crystal  space group  case  functional  remark  result
wurtzite ZnO  P63mc  Zr on Zn's site, charge +2, no free-carrier scattering, 1e20 defects/cm³, 300 K, relaxation-time approximation  r²SCAN + T-matrix and Boltzmann transport  this method missed its lab check on dopants that give free carriers; the defect's scattering is probably a little low; the change in the bonds probably reaches beyond the atoms calculated  vibrational frequency below which modes carry 50% of the phonon heat flux 2.4 THz; cutoff phonon mean free path for 50% accumulation of κ_lat 53 nm
gaseous CCl2BrI⁺  -  doublet, cation of: bromodichloroiodomethane  ωB97X-D3(BJ)  the ion is at best metastable  Hirshfeld spin population on the Br atom 0.34; Hirshfeld spin population on the I atom 0.64
4H-SiC  -  complex formed by O at an interstitial site and O at an interstitial site, charge-state-specific ground-state geometry  HSE06  not checked against measurements  defect relaxation volume in charge state -2 at EF = E_VBM 17.2 Å³; relaxation volume for q = -2, EF at the CBM 16.5 Å³; linear strain dependence of the formation energy under in-plane biaxial tension on (001), defect charge -2, Fermi level pinned at the valence band edge -476 meV/%; strain sensitivity of the defect formation energy under [100] uniaxial tensile stress, signed minimum over orientations (q = -2, Fermi level at VBM) -250 meV/%; formation energy change per unit tensile strain under [100] uniaxial stress, highest value over orientations, q = -2, EF at the valence band maximum -65 meV/%
wurtzite CdS  #186  W replacing Cd  DD-RSH-CAM  -  closest tungsten–sulfur distance, charge state +1 2.37 angstrom; displacement of W from the lattice site in charge state +1 0.12 angstrom; closest tungsten–sulfur distance, charge state 0 2.41 angstrom; displacement of W from the lattice site in charge state 0 0.23 angstrom